HSE06 + spin-orbit coupling predicts that free carriers (electrons) in SrLa4ON4 (I4/m) has a Seebeck coefficient at 300 K (doping 1e+18 per cm³) of -487 μV/K, a Seebeck coefficient at 300 K (doping 1e+19 per cm³) of -292 μV/K, a Seebeck coefficient at 300 K (doping 1e+20 per cm³) of -128 μV/K and a Seebeck coefficient at 300 K (doping 1e+21 per cm³) of -33 μV/K.

r2SCAN + spin-orbit coupling predicts that zinc diphosphide (ZnP2) (Pna21) has a undoped conductivity over relaxation time (a, 900 K) of 0.00051 ×10¹⁸ per Ω m s, a undoped conductivity over relaxation time (b, 900 K) of 0.00053 ×10¹⁸ per Ω m s and a undoped conductivity over relaxation time (c, 900 K) of 0.00064 ×10¹⁸ per Ω m s.